| Formula | Case | Theory | Remark | Electronic reaction energy [eV] | Reaction free energy with each gas at 1 bar (200 °C) [eV] | Reaction free energy with each gas at 1 bar (300 °C) [eV] | Reaction free energy with each gas at 1 bar (400 °C) [eV] |
|---|---|---|---|---|---|---|---|
| reaction MoO2(acac)2(g) + chd(g) → Mo(s) + C6H6(g) + 4 CH3CHO(g) + 2 CO(g) | acac: acetylacetonate, chd: 1,3-cyclohexadiene | RPBE//rev-vdW-DF2 | this method missed its lab check, putting depositions too far uphill | 3.73 | -0.68 | -1.50 | -2.32 |